Within DFT (PBE), the (001) surface of Co2Cu in P2/m (18.5 Å film) is found to have a net magnetic moment of 1.1 μB/atom.
A two-dimensional crystal of monoclinic ordered Sb₂S₁.₅Te₁.₅ in Cm (2-layer slab) was studied in r2SCAN+D4, where its calculated smallest direct gap equals 0.455 eV.
Within DFT (PBEsol), a (100)-oriented beta-lithium gallium oxide surface (8.1 Å slab) is found to have an ionization energy of 5.8 eV.
a (110)-oriented orthorhombic Br₂Cs₂I₄Sn surface in Imm2 (20.6 Å slab) was studied in RPBE (remark: doubtful: it includes the strain energy of another functional's geometry), where its surface energy equals 0.0 J/m2.
a (100)-oriented orthorhombic ordered In₀.₅Ga₀.₅As₀.₅Sb₀.₅ surface in Pmm2 (19.7 Å slab) was studied in DFT (PBE), where its mean distance to the nearest neighbour equals 2.634 Å, its distance between the film's outermost nuclei equals 18.57 Å and its shortest distance between two atoms equals 2.468 Å.
Neutral Va_C in hexagonal CN₂Nb₃ in P6̄m2 (24 atoms per supercell, pure elements as reference) was studied in DFT (PBEsol), where its formation energy equals 2.0 eV.
Within HSE06@PBE, a two-dimensional crystal of α-platinum(IV) oxide in P6₃mc (2-layer slab) is found to have an ionization energy of 8.1 eV.
Within PW91, the (111) surface of Fe in Fm-3m (5.9 Å film) (remark: doubtful) is found to have a density of states within about 0.2 eV of the Fermi level of 1.639 states/eV per atom.
Within DFT (PBE), the (010) surface of ZrTiO4 in Pc (5.0 Å film) is found to have an electron affinity of 4.5 eV.
a (112̄0)-oriented rhombohedral ordered In₀.₅Al₀.₅P₀.₅As₀.₅ surface in R3m (6.2 Å slab) was studied in DFT (PBE), where its ionization energy equals 5.3 eV.
Within revPBE, rhombohedral ordered Hf₀.₅Zr₀.₅C in R3̄m (remark: doubtful) is found to have a density of states within about 0.4 eV of the Fermi level of 0.141 states/eV per atom.
Within DFT (PBEsol), a (112̄0)-oriented rhombohedral GeSb₂Se₄ surface in R3̄m (3.9 Å slab) is found to have a calculated band gap of 1.2 eV.
Within r2SCAN+rVV10, neutral Va_Fe in marcasite iron(II) disulfide in Pnnm (iron-rich, 48 atoms/cell) (remark: doubtful: it includes the strain energy of another functional's geometry) is found to have a formation energy of 3.1 eV.
AuAg9InBi in Amm2 was studied in r2SCAN meta-GGA, where its volume equals 19 Å³/atom.
Within PET-OMAD-S (machine-learned potential), neutral Va_In in rhombohedral BInP₂ in R3m (28 atoms per supercell, pure elements as reference) is found to have a formation energy of -0.3 eV.
Neutral Va_Nb in fluorite-type niobium dihydride (calculated in a cell of 24 atoms) was studied in BLYP, where its density of states within about 0.4 eV of the Fermi level equals 0.408 states/eV per atom.